1. γ-Bi2MoO6: r2SCAN with the gap of HSE06, with independent particles max. principal RI (λ = 633 nm) 2.52
2. SrLaNb2O3N3 [Pmc21]: r2SCAN with the gap of HSE06, with independent particles max. principal RI (λ = 633 nm) 2.75
3. AgBiO2 [P21/m]: r2SCAN with the gap of HSE06, with independent particles max. principal RI (λ = 633 nm) 2.57
4. ZnAlSbTe [Pmn2_1, orthorhombic]: r2SCAN with the gap of HSE06, with independent particles max. principal RI (λ = 633 nm) 3.31
5. ilmenite-type zinc metastannate [R-3, rhombohedral]: r2SCAN with the gap of HSE06, with independent particles max. principal RI (λ = 633 nm) 2.02